Task: estimate the vdW-DF-cx result for As1 Hg1 Se3 [#12] (remark: doubtful).
Answer: E$_f$ -0.05 eV per atom

Q: What does r²SCAN give for Rb2PbO3 [Cmcm]?
A: The E$_f$ is -1.35 eV per atom.

Q: What does rev-vdW-DF2 give for CsCl-type FeCo?
A: The E$_f$ is -0.03 eV per atom.

Q: What does MACE-MPA-0 (machine-learned potential) give for Al10 Mo1 W1 [#149]?
A: The E$_f$ is -0.20 eV per atom.

Task: estimate the LDA result for Ge2 O8 Si1 Sn1 [#25] (remark: doubtful: it includes the strain energy of another functional's geometry).
Answer: E$_f$ -2.28 eV per atom

Q: What does rev-vdW-DF2 give for Al1 Ge2 Sb1 Te5 [#156]?
A: The E$_f$ is -0.18 eV per atom.

Task: estimate the rev-vdW-DF2 result for SrPbF4 [P4/nmm].
Answer: E$_f$ -3.14 eV per atom

Q: What does PBE give for Er1 S1 [#216]?
A: The E$_f$ is -1.77 eV per atom.